At the HSE06 level, 6R-PbI2 (R-3m) shows a theoretical E_g^dir of 2.965 eV. Measurements on PbI2 (P-3m1) find a band gap of 2.5 eV. At the rev-vdW-DF2 level, La2Cr4SiGe3C2 (I4mm, tetragonal) (remark: doubtful: it includes the strain energy of another functional's geometry) shows a LaCr2Si2C–LaCr2Ge2C mixing energy (P4/mmm endmembers as reference) of 6.673 meV atom⁻¹. At the r²SCAN level, TiSnPtS6 (R3, rhombohedral) (remark: doubtful) shows a mean high-frequency relative permittivity of 10.52 and a zero-frequency electronic refractive index (directional average) of 3.244. At the OFR2 level, CuSi2 (P4/mmm, tetragonal) shows a volume per atom of 13.9 Å^3/atom. According to HSE06, ferruccite (NaBF4) (Cmcm) (at 3 GPa) has a longest center-to-vertex distance in the F coordination polyhedron of 1.394 Å and a ΔV/V_0 of -9.240 %. According to PBEsol, MgPbP2O8 (C2/m, monoclinic) (constrained to the MgSnP2O8 lattice) has a theoretical E_g^dir of 1.319 eV. At the LDA level, CuSnSb2 (Cmmm, orthorhombic) shows a formation energy from the elements of 0.17 eV per atom. At the r²SCAN level, Pb3Hg3S4Se2 (P3m1, trigonal) (remark: without LO-TO splitting) shows a maximum zone-center phonon frequency (no LO-TO splitting) of 267 cm-1. At the r²SCAN level, Sn7Ge4Si (P3m1, trigonal) shows a N(E) within ~0.4 eV of E_F of 0.094 states/eV per atom. According to HSE03, PdNi2Ga (P4/mmm, tetragonal) (remark: doubtful: it relaxed to a cell whose proportions differ from the given one's by over 8%) has a N(E) within ~0.2 eV of E_F of 0.269 states/eV per atom, a spin polarization near E_F of 0.24 % and a highest spin magnetic moment among all atomic sites of 0.768 μB. According to BEEF-vdW, diantimony trisulfide (Sb2S3) (P21/c, monoclinic) has a theoretical E_g of 1.87 eV. When Sb2S3 (Pnma) is measured, the band gap is 1.68 eV. At the PBE0 level, Ga2S2Te (I41md, tetragonal) shows a theoretical E_g^dir of 3.861 eV. At the PBEsol level, CaMgLaGa (F-43m, cubic) shows a resistivity ρ at 300 K of 34.3 μΩ-cm. According to PET-OMAD-S (machine-learned potential), Ti6As (P-31m) has a formation energy from the elements of -0.08 eV per atom. According to r²SCAN, molybdenum mononitride (MoN) (P63/mmc, hexagonal) (under uniaxial strain of +1.5% in the [0001] direction, other dimensions fixed) has a phonon contribution to the basal-plane electrical resistivity at room temperature of 14.96 μΩ-cm, a ρ_c (phonon-limited, 300 K) of 62.58 μΩ-cm, an electron-phonon coupling strength λ of 0.775 and an electron mean free path at room temperature of 4.193 nm. According to PBEsol, SrPd2SiAs (I4mm) (remark: without LO-TO splitting) has a maximum zone-center phonon frequency (no LO-TO splitting) of 312 cm-1.